Simulation summary

Q: What does rev-vdW-DF2 give for I in place of one Al atom 2.8 Å below the Al-terminated RuAl(100) surface (remark: this method missed its lab check on pure metals)?
A: The E_sub (I from HI(g) − ½H2(g), Al to Al(s)) is 3.52 eV and the segregation energy E_seg with respect to the same type of site at a depth of 5.8 Å (negative if this site is favoured) is 0.47 eV.